Calculations on the reaction O-SiMe2Cl* + H2O → O-SiMe2(OH)* + HCl (co-reactant's ligand exchange; following O-H* + SiMe2Cl2 → O-SiMe2Cl* + HCl; the grafted Si is bonded to one O of the surface) on α-cristobalite SiO2(101) with a single-silanol density of 4.9 nm⁻² (calculated in a cell of 1.63 square nanometers) with HSE06-D3(BJ)//r2SCAN+rVV10 (remark: not checked against measurements) yield a binding energy of the reactant to the surface (negative if bound) of -0.73 eV, a reaction energy from separated reactants to separated products of -0.11 eV, an energy change on going from infinitely separated reactants to surface-bound products, before any desorb of -0.61 eV and a volatile by-product desorption energy of 0.50 eV.